At the G0W0@ωB97X-D3(BJ)//ωB97X-D3(BJ) level, gaseous Ta(CH2SiMe3)Cl4 (name: tetrachloro(trimethylsilylmethyl)tantalum) (remark: not checked against measurements) shows a BE of occupied level 19 (levels counted from the highest, degeneracies grouped) of 23.3 eV, a BE of occupied level 20 (levels counted from the highest, degeneracies grouped) of 24.5 eV and a BE of occupied level 21 (levels counted from the highest, degeneracies grouped) of 25.3 eV.
According to G0W0@ωB97X-D3(BJ)//ωB97X-D3(BJ), gaseous SiMe2(NiPr2) (name: (diisopropylamido)dimethylsilicon) (remark: not checked against measurements) has a BE of occupied level 19 (levels counted from the highest, degeneracies grouped) of 18.5 eV, a BE of occupied level 20 (levels counted from the highest, degeneracies grouped) of 19.8 eV, a BE of occupied level 21 (levels counted from the highest, degeneracies grouped) of 22.0 eV, a BE of occupied level 22 (levels counted from the highest, degeneracies grouped) of 22.4 eV, a BE of occupied level 23 (levels counted from the highest, degeneracies grouped) of 23.3 eV and a BE of occupied level 24 (levels counted from the highest, degeneracies grouped) of 24.9 eV.
At the G0W0@ωB97X-D3(BJ)//ωB97X-D3(BJ) level, gaseous MoCp(CO)2 (name: dicarbonyl(cyclopentadienyl)molybdenum) (remark: not checked against measurements) shows a BE of occupied level 19 (levels counted from the highest, degeneracies grouped) of 27.3 eV and a BE of occupied level 20 (levels counted from the highest, degeneracies grouped) of 33.3 eV.
At the G0W0@ωB97X-D3(BJ)//ωB97X-D3(BJ) level, gaseous SiCl3(OCH2CF3) (name: trichloro(2,2,2-trifluoroethoxy)silane) (remark: not checked against measurements) shows a BE of occupied level 19 (levels counted from the highest, degeneracies grouped) of 20.6 eV, a BE of occupied level 20 (levels counted from the highest, degeneracies grouped) of 22.9 eV, a BE of occupied level 21 (levels counted from the highest, degeneracies grouped) of 25.6 eV, a BE of occupied level 22 (levels counted from the highest, degeneracies grouped) of 25.9 eV, a BE of occupied level 23 (levels counted from the highest, degeneracies grouped) of 26.9 eV and a BE of occupied level 24 (levels counted from the highest, degeneracies grouped) of 33.0 eV.
At the G0W0@ωB97X-D3(BJ)//ωB97X-D3(BJ) level, gaseous SiCl3(OPh) (name: trichloro(phenoxy)silane) shows a BE of occupied level 19 (levels counted from the highest, degeneracies grouped) of 17.3 eV and a BE of occupied level 20 (levels counted from the highest, degeneracies grouped) of 18.6 eV.
At the G0W0@ωB97X-D3(BJ)//ωB97X-D3(BJ) level, gaseous Fe(CO)4(PMe3) (name: tetracarbonyl(trimethylphosphine)iron) (remark: not checked against measurements) shows a BE of occupied level 19 (levels counted from the highest, degeneracies grouped) of 25.1 eV and a BE of occupied level 20 (levels counted from the highest, degeneracies grouped) of 34.0 eV.
According to G0W0@ωB97X-D3(BJ)//ωB97X-D3(BJ), gaseous InMe(dmae) (name: (2-dimethylaminoethoxo)(methyl)indium) (remark: not checked against measurements) has a BE of occupied level 19 (levels counted from the highest, degeneracies grouped) of 17.0 eV, a BE of occupied level 20 (levels counted from the highest, degeneracies grouped) of 19.3 eV, a BE of occupied level 21 (levels counted from the highest, degeneracies grouped) of 21.1 eV, a BE of occupied level 22 (levels counted from the highest, degeneracies grouped) of 21.2 eV, a BE of occupied level 23 (levels counted from the highest, degeneracies grouped) of 21.2 eV and a BE of occupied level 24 (levels counted from the highest, degeneracies grouped) of 23.2 eV.
According to G0W0@ωB97X-D3(BJ)//ωB97X-D3(BJ), gaseous Pt(NH2)(acac) (name: (acetylacetonato)(amido)platinum) (remark: not checked against measurements) has a BE of occupied level 19 (levels counted from the highest, degeneracies grouped) of 16.9 eV, a BE of occupied level 20 (levels counted from the highest, degeneracies grouped) of 18.1 eV, a BE of occupied level 21 (levels counted from the highest, degeneracies grouped) of 19.5 eV, a BE of occupied level 22 (levels counted from the highest, degeneracies grouped) of 22.8 eV, a BE of occupied level 23 (levels counted from the highest, degeneracies grouped) of 24.1 eV and a BE of occupied level 24 (levels counted from the highest, degeneracies grouped) of 24.8 eV.
At the G0W0@ωB97X-D3(BJ)//ωB97X-D3(BJ) level, gaseous NbF5(thf) (name: pentafluoro(tetrahydrofuran)niobium) (remark: not checked against measurements) shows a BE of occupied level 19 (levels counted from the highest, degeneracies grouped) of 20.9 eV, a BE of occupied level 20 (levels counted from the highest, degeneracies grouped) of 21.0 eV, a BE of occupied level 21 (levels counted from the highest, degeneracies grouped) of 25.0 eV, a BE of occupied level 22 (levels counted from the highest, degeneracies grouped) of 26.2 eV, a BE of occupied level 23 (levels counted from the highest, degeneracies grouped) of 33.3 eV and a BE of occupied level 24 (levels counted from the highest, degeneracies grouped) of 35.0 eV.
According to G0W0@ωB97X-D3(BJ)//ωB97X-D3(BJ), gaseous Ru(Me-amd)(CO)2 (name: dicarbonyl(N,N'-dimethylacetamidinato)ruthenium) (remark: not checked against measurements) has a BE of occupied level 19 (levels counted from the highest, degeneracies grouped) of 17.4 eV, a BE of occupied level 20 (levels counted from the highest, degeneracies grouped) of 18.5 eV, a BE of occupied level 21 (levels counted from the highest, degeneracies grouped) of 21.2 eV, a BE of occupied level 22 (levels counted from the highest, degeneracies grouped) of 23.0 eV, a BE of occupied level 23 (levels counted from the highest, degeneracies grouped) of 23.9 eV and a BE of occupied level 24 (levels counted from the highest, degeneracies grouped) of 26.5 eV.
At the G0W0@ωB97X-D3(BJ)//ωB97X-D3(BJ) level, gaseous Co(CO)(NO) (name: carbonyl(nitrosyl)cobalt) (remark: not checked against measurements; spin-contaminated) shows a BE of occupied level 19 (levels counted from the highest, degeneracies grouped) of 22.2 eV, a BE of occupied level 20 (levels counted from the highest, degeneracies grouped) of 34.1 eV and a BE of occupied level 21 (levels counted from the highest, degeneracies grouped) of 35.3 eV.
At the G0W0@ωB97X-D3(BJ)//ωB97X-D3(BJ) level, gaseous Rh(Me-amd)(cod) (name: (1,5-cyclooctadiene)(N,N'-dimethylacetamidinato)rhodium) (remark: not checked against measurements) shows a BE of occupied level 19 (levels counted from the highest, degeneracies grouped) of 15.4 eV, a BE of occupied level 20 (levels counted from the highest, degeneracies grouped) of 15.9 eV, a BE of occupied level 21 (levels counted from the highest, degeneracies grouped) of 16.1 eV, a BE of occupied level 22 (levels counted from the highest, degeneracies grouped) of 16.9 eV, a BE of occupied level 23 (levels counted from the highest, degeneracies grouped) of 17.0 eV and a BE of occupied level 24 (levels counted from the highest, degeneracies grouped) of 17.8 eV.
At the G0W0@ωB97X-D3(BJ)//ωB97X-D3(BJ) level, gaseous CoCp(CO)(py) (name: carbonyl(cyclopentadienyl)(pyridine)cobalt) (remark: not checked against measurements; a ground state's spin is unsure) shows a BE of occupied level 19 (levels counted from the highest, degeneracies grouped) of 12.9 eV, a BE of occupied level 20 (levels counted from the highest, degeneracies grouped) of 13.0 eV, a BE of occupied level 21 (levels counted from the highest, degeneracies grouped) of 13.6 eV, a BE of occupied level 22 (levels counted from the highest, degeneracies grouped) of 14.3 eV, a BE of occupied level 23 (levels counted from the highest, degeneracies grouped) of 14.4 eV and a BE of occupied level 24 (levels counted from the highest, degeneracies grouped) of 14.5 eV.
According to G0W0@ωB97X-D3(BJ)//ωB97X-D3(BJ), gaseous Co(CO)2(NO)(CNMe) (name: dicarbonyl(methyl isocyanide)(nitrosyl)cobalt) (remark: not checked against measurements; spin-contaminated) has a BE of occupied level 19 (levels counted from the highest, degeneracies grouped) of 18.7 eV, a BE of occupied level 20 (levels counted from the highest, degeneracies grouped) of 18.9 eV, a BE of occupied level 21 (levels counted from the highest, degeneracies grouped) of 19.0 eV, a BE of occupied level 22 (levels counted from the highest, degeneracies grouped) of 20.2 eV, a BE of occupied level 23 (levels counted from the highest, degeneracies grouped) of 21.7 eV and a BE of occupied level 24 (levels counted from the highest, degeneracies grouped) of 25.5 eV.
According to G0W0@ωB97X-D3(BJ)//ωB97X-D3(BJ), gaseous TiCl3(hmds) (name: (bis(trimethylsilyl)amido)trichlorotitanium) (remark: not checked against measurements) has a BE of occupied level 19 (levels counted from the highest, degeneracies grouped) of 16.8 eV, a BE of occupied level 20 (levels counted from the highest, degeneracies grouped) of 22.3 eV, a BE of occupied level 21 (levels counted from the highest, degeneracies grouped) of 23.0 eV, a BE of occupied level 22 (levels counted from the highest, degeneracies grouped) of 23.2 eV, a BE of occupied level 23 (levels counted from the highest, degeneracies grouped) of 24.1 eV and a BE of occupied level 24 (levels counted from the highest, degeneracies grouped) of 24.4 eV.
According to G0W0@ωB97X-D3(BJ)//ωB97X-D3(BJ), gaseous CoCp(vtms) (name: (cyclopentadienyl)(vinyltrimethylsilane)cobalt) (remark: not checked against measurements) has a BE of occupied level 19 (levels counted from the highest, degeneracies grouped) of 11.1 eV, a BE of occupied level 20 (levels counted from the highest, degeneracies grouped) of 11.2 eV, a BE of occupied level 21 (levels counted from the highest, degeneracies grouped) of 12.8 eV, a BE of occupied level 22 (levels counted from the highest, degeneracies grouped) of 12.8 eV, a BE of occupied level 23 (levels counted from the highest, degeneracies grouped) of 13.5 eV and a BE of occupied level 24 (levels counted from the highest, degeneracies grouped) of 13.5 eV.
According to G0W0@ωB97X-D3(BJ)//ωB97X-D3(BJ), gaseous Ti(NEt2)4 (name: tetrakis(diethylamido)titanium) (remark: not checked against measurements) has a BE of occupied level 19 (levels counted from the highest, degeneracies grouped) of 18.3 eV, a BE of occupied level 20 (levels counted from the highest, degeneracies grouped) of 18.5 eV, a BE of occupied level 21 (levels counted from the highest, degeneracies grouped) of 20.0 eV, a BE of occupied level 22 (levels counted from the highest, degeneracies grouped) of 20.5 eV, a BE of occupied level 23 (levels counted from the highest, degeneracies grouped) of 22.5 eV and a BE of occupied level 24 (levels counted from the highest, degeneracies grouped) of 23.9 eV.
At the G0W0@ωB97X-D3(BJ)//ωB97X-D3(BJ) level, gaseous IrMeCl3 (name: trichloro(methyl)iridium) (remark: not checked against measurements) shows a BE of occupied level 19 (levels counted from the highest, degeneracies grouped) of 25.3 eV.
At the G0W0@ωB97X-D3(BJ)//ωB97X-D3(BJ) level, gaseous Ga(NMe2)2 (name: bis(dimethylamido)gallium) (remark: not checked against measurements) shows a BE of occupied level 19 (levels counted from the highest, degeneracies grouped) of 27.3 eV.
According to G0W0@ωB97X-D3(BJ)//ωB97X-D3(BJ), gaseous Ga(OEt)2 (name: diethoxogallium) (remark: not checked against measurements) has a BE of occupied level 19 (levels counted from the highest, degeneracies grouped) of 23.9 eV, a BE of occupied level 20 (levels counted from the highest, degeneracies grouped) of 26.2 eV, a BE of occupied level 21 (levels counted from the highest, degeneracies grouped) of 26.3 eV and a BE of occupied level 22 (levels counted from the highest, degeneracies grouped) of 30.2 eV.
At the G0W0@ωB97X-D3(BJ)//ωB97X-D3(BJ) level, gaseous MoCl5(thf) (name: pentachloro(tetrahydrofuran)molybdenum) (remark: not checked against measurements) shows a BE of occupied level 19 (levels counted from the highest, degeneracies grouped) of 13.8 eV, a BE of occupied level 20 (levels counted from the highest, degeneracies grouped) of 14.4 eV, a BE of occupied level 21 (levels counted from the highest, degeneracies grouped) of 14.5 eV, a BE of occupied level 22 (levels counted from the highest, degeneracies grouped) of 14.5 eV, a BE of occupied level 23 (levels counted from the highest, degeneracies grouped) of 15.3 eV and a BE of occupied level 24 (levels counted from the highest, degeneracies grouped) of 16.0 eV.
At the G0W0@ωB97X-D3(BJ)//ωB97X-D3(BJ) level, gaseous NC4H8 (name: the neutral radical of the pyrrolidino ligand) (remark: not checked against measurements) shows a BE of occupied level 19 (levels counted from the highest, degeneracies grouped) of 27.9 eV and a BE of occupied level 20 (levels counted from the highest, degeneracies grouped) of 28.5 eV.
According to G0W0@ωB97X-D3(BJ)//ωB97X-D3(BJ), gaseous Fe(OAc)3 (name: tris(acetato)iron) (remark: not checked against measurements) has a BE of occupied level 19 (levels counted from the highest, degeneracies grouped) of 16.9 eV, a BE of occupied level 20 (levels counted from the highest, degeneracies grouped) of 17.1 eV, a BE of occupied level 21 (levels counted from the highest, degeneracies grouped) of 17.4 eV, a BE of occupied level 22 (levels counted from the highest, degeneracies grouped) of 18.5 eV, a BE of occupied level 23 (levels counted from the highest, degeneracies grouped) of 18.5 eV and a BE of occupied level 24 (levels counted from the highest, degeneracies grouped) of 18.9 eV.
At the G0W0@ωB97X-D3(BJ)//ωB97X-D3(BJ) level, gaseous Rh(thd) (name: (2,2,6,6-tetramethyl-3,5-heptanedionato)rhodium) (remark: not checked against measurements; a ground state's spin is unsure; spin-contaminated) shows a BE of occupied level 19 (levels counted from the highest, degeneracies grouped) of 15.7 eV, a BE of occupied level 20 (levels counted from the highest, degeneracies grouped) of 16.1 eV, a BE of occupied level 21 (levels counted from the highest, degeneracies grouped) of 16.5 eV, a BE of occupied level 22 (levels counted from the highest, degeneracies grouped) of 16.9 eV, a BE of occupied level 23 (levels counted from the highest, degeneracies grouped) of 17.5 eV and a BE of occupied level 24 (levels counted from the highest, degeneracies grouped) of 19.2 eV.